| Crystal | Symmetry | System | Theory | Result |
|---|---|---|---|---|
| Ru₃Rh₂Pt | P3m1, no. 156 | - | DFT-PBEsol | lowest optical phonon at the zone centre (negative if imaginary) 66.70 cm⁻¹; resistivity from phonons at 300 K (in the basal plane) 9.425 μΩ cm; resistivity from phonons at 300 K (along c) 19.09 μΩ cm; electron-phonon coupling constant λ 0.525; electrons' mean free path at 300 K 4.897 nm |
| TaNbCo₃Cu | R3m, no. 160 | under biaxial strain of +3% in the (0001) plane | DFT-r2SCAN | lowest optical phonon at the zone centre (negative if imaginary) -80.43 cm⁻¹ |